When the (100) surface of CdGaNO (space group Pca21) (11.6 Å film) is calculated with DFT-r2SCAN, the EA is 4.5 eV.